[HSE06 on r²SCAN geometries] a-InGaZnO4 model prepared by cooling at 270 K/ps, O atom (bonded to 1 In, 1 Ga and 1 Zn at 1.79 to 2.07 Å), defect-free, quenched sample 4 (remark: such values missed their lab check; a learned potential made the glass): electric quadrupole coupling constant C_Q of the O-17 nucleus = 6.03 MHz
[r2SCAN] amorphous In-Ga-Zn oxide (In:Ga:Zn = 5:1:6), O atom (bonded to 1 In and 3 Zn; 2.75 Å from the defect) at interstitial H (charge -1; as H on metal; nearest metals Zn at 1.7 Å, Zn at 1.8 Å, In at 2.6 Å, In at 2.9 Å and Ga at 3.0 Å) (remark: not checked against measurements; a learned potential made the glass; usually not the lowest form at this charge; without the cell's charged background, about 0.2 eV higher per unit of positive charge; with the core hole its sign may differ): O 1s binding energy shift without final-state effects, relative to the O average in the defect-free film = 0.19 eV, initial-state ΔBE(O 1s) vs. the same atom without the defect = -0.17 eV
[ωB97X-D3(BJ)] gaseous CdF2⁺, doublet, cation of: cadmium difluoride: shortest distance from the central cadmium atom to a ligand fluorine atom = 1.900 Å, maximum centre-to-ligand Cd–F distance = 2.323 Å, F–Cd–F valence angle = 180 degrees
[r²SCAN on HSE06 geometries] alpha-quartz O2Si, N–N complex (NO–NO), charge -1, spin 1/2, about C1 symmetry, nucleus: O with 2 Si at 1.60 to 1.63 Å, 2.68 Å from the atom with the most spin (remark: HSE06, which gave the structure, may spread the hole too far): e²qQ/h for ¹⁷O = -5.00 MHz, site spin magnetisation (Voronoi-cell integration) = 0.024 electrons
[ωB97X-D3(BJ)] prereaction complex for the ligand exchange WOCl4(g) + BH3(g) → WH(O)Cl3(g) + BH2Cl(g), singlet: entropy difference ΔS vs. free reactants (298 K, 1 bar) = -151.0 J/(mol K), additional inter-reactant W–B bond distance = 2.44 Å, MBO of the extra W–B bond between the two reactants = 0.29, additional inter-reactant O–B bond distance = 1.52 Å, MBO of the extra O–B bond between the two reactants = 0.66, Σq_Hirshfeld (atoms of reactant 1) = 0.12 e
[optB88-vdW//rev-vdW-DF2] Si3H8 on Si-terminated tetragonal WSi2(112) with 9.6 preadsorbed Si atoms/nm², 1.24 nm² cell (remark: the same calculation in rev-vdW-DF2 missed its lab check on clean surfaces): ΔE_ads (negative for stable adsorption) = -0.87 eV, weakening of adsorption relative to the clean surface (positive if weaker) = -0.23 eV
[harmonic transition-state theory on r²SCAN+rVV10//rev-vdW-DF2] the reaction cyclo[C(C(CH2)2)CHCHC(CH3)CHCH]* → cyclo[C(C(CH2)2)CCHC(CH3)CHCH]* + H* on Ru(10-15) (remark: the same calculation in rev-vdW-DF2 missed its lab check on barriers): log10(k1/s⁻¹), forward step, T = 200 °C = 8.1, log10(k1/s⁻¹), forward step, T = 300 °C = 8.8, log10(k1/s⁻¹), forward step, T = 400 °C = 9.4, log₁₀(k_−1/s⁻¹), reverse step, per site with θ = 1 for each reacting adsorbate, T = 300 °C = 5.6
[r²SCAN ΔSCF on r²SCAN+rVV10 geometries] bare RuAl(110) surface, surface Ru atom (bonded to 6 Al and 4 Ru, and to Cl of the adsorbate; level with the adsorbate-free surface's top heavy atom; one of 3 alike) beside reacted SnCl4 (split into Cl2Sn (on Ru) and 2 × Cl (on Al and Ru)), coverage 1.00 per nm² (remark: its lab check passed, but had no case like this; other products may be lower): Ru 3d5/2 CLS relative to the substrate component = -0.03 eV, initial-state component of the Ru 3d5/2 binding energy shift with respect to the substrate line = 0.10 eV, final-state (screening) contribution to the Ru 3d5/2 binding energy shift from the substrate line = -0.13 eV
[HSE06-D3(BJ)//r²SCAN+rVV10] β-Si3N4(0001) (OH: 6.0 nm⁻², NH: 6.0 nm⁻²), etch step (*N)2(*NH)Si(OH) + HF(g) + NH3(g) → (*N)2SiF(OH)···*NH2 + NH3(g) (HF adding across the Si-N back bond (to *NH), with NH3 as the proton's relay), 1.50 nm² cell (remark: one edge is a state of the slab's back; the surface is metastable, as it has a lower form): calculated initial thin-slab band gap including surface states = 5.02 eV, highest occupied level of the slab relative to the vacuum level before reaction = -7.26 eV, vacuum-referenced lowest unoccupied eigenvalue of the slab prior to the step = -2.24 eV, calculated band gap Eg of the thin slab after reaction (surface states included, any gas-phase product removed) = 5.00 eV, slab HOMO energy vs. vacuum after reaction, with any gas-phase product removed = -6.83 eV, position of the slab's lowest empty electronic level after the step and loss of any gaseous product (vacuum level set to zero) = -1.82 eV
[ωB97M-V//ωB97X-D3(BJ)] gas-phase dissociative electron attachment e⁻ + Ti(MeCp)I3 → TiI3⁻ + MeCp (remark: not checked against measurements; far from the other functionals): Eth (thermochemical, 0 K) = 0.33 eV
[BEEF-vdW on rescaled rev-vdW-DF2 geometries] Cu in place of one Al atom 1.1 Å below the Al-terminated Al3Ta(110) surface (remark: the same calculation in rev-vdW-DF2 missed its lab check on pure metals): substitution energy of Cu for Al relative to bulk Cu and bulk Al = 0.76 eV, E_seg (vs. equivalent site 4.0 Å deep, negative when this site is preferred) = 0.10 eV
[HSE06 on r²SCAN+rVV10 geometries] vacuum-separated ZrO2 (010) slab containing 6 cation layers and constructed from the monoclinic structure (space group P21/c), with 2 × (O replaced by NH) on each face per 27 Å² cell (remark: not checked against measurements): specific surface energy (mean of both faces, relative to the crystal and free NH3 and H2O at 0 K) = 2.52 J/m^2, E_rel w.r.t. bulk monoclinic P21/c, NH3(g) and H2O(g) at 0 K = 701.2 meV per cation, energy of reaction of the bare film with NH3 to release H2O, per O replaced by NH (exothermic if negative) = 1.019 eV
[HSE06] diamond-cubic Ge, Bi–vacancy complex (BiGe–VGe), net spin 1 μB at charge 0 and 2 μB at charge -1 (remark: the spin is unsure; depends on the cell's size; such barriers missed their lab check, and real ones can be far lower): Marcus barrier for hole capture in charge state -1 = 0.45 eV
[r²SCAN+rVV10//rev-vdW-DF2] reaction Ti(CH3CH(CH2)CH3)I3* → Ti(CH3C(CH2)CH3)I3* + H* on Al-terminated γ-TiAl(110) (remark: this method puts whole depositions too far uphill; the slab's lower magnetic state isn't used): surface reaction energy ΔE, each adsorbate in its own cell = 0.19 eV
[r²SCAN+rVV10] Ni(PF3)4 adsorption complex on clean Cu(111), coverage 1.14 per nm², intact (remark: this method missed its lab check; at best metastable, as a reacted form is lower in r2SCAN+rVV10): binding energy to the surface (negative if bound) = -0.70 eV
[LC-ωPBE-D3(BJ)/SMD//B3LYP-D4] reaction Sn(CH3)(OH)2-OSn(OH)2CH3 + HCl (aqueous Sn–O cleavage, tin-oxo resist cluster model), 3 further explicit waters, etchant at 1 mol/L, its parts already together, a path on which the metal first binds the new group (remark: this method missed its lab check; the vibrations don't confirm a saddle; includes the metal's uptake of water; the metal may hold too few waters; forms with a further bridge, which can be much lower, were left out): ΔG of TS2 vs. separated reactants (Sn–O cleavage, 25 °C) = -48.2 kJ mol⁻¹